{"compound": "Hf₀.₅Zr₀.₅O₂:N in the monoclinic P21/c phase, N on 6.25% of the anion sublattice, compensating V_O on 3.12% of sites", "system": "fully relaxed, single Hf₁₆Zr₁₆O₅₈N₄ SQS", "method": "PBEsol", "remark": "not checked against measurements", "direction-averaged optical permittivity": 5.27}
{"compound": "MFM capacitor at V = 0 (film: Pca21 Hf₀.₅Zr₀.₅O₂ (111), both electrodes: Ru (0001))", "system": "hcp ruthenium strained onto a cation-ordered film of 6 cation planes, sharp-interface monodomain model, P relative to the cubic CaF₂-type structure, 1/2 hydrogen atom inserted per terminal cation at the upper interface, polarized from top to bottom", "method": "PBEsol with a finer k-mesh on r²SCAN+rVV10 geometries", "remark": "not checked against measurements; includes any change in the interface's reconstruction", "energy change from the stoichiometric interface (relative to H2 at 0 K, uncorrected) [eV per H added]": -0.31}
{"compound": "a free-standing (100) film of 2 cation layers cut from cubic (Fm-3m) ZrO2", "system": "bare, held to its symmetry", "method": "r²SCAN+rVV10", "remark": "not checked against measurements", "energy of the parent bulk crystal relative to the bulk monoclinic (P21/c) phase [meV per cation]": 138.1}
{"compound": "reaction Mo(C₆H₆)(CO)(g) + e⁻ → Mo(CO)⁻(g) + C₆H₆⁺(g) + e⁻", "method": "B2GP-PLYP-D3(BJ)//ωB97X-D3(BJ)", "remark": "not checked against measurements; the double hybrid and the other functionals disagree; a ground state's spin is unsure", "thermochemical threshold at 0 K [eV]": 11.63}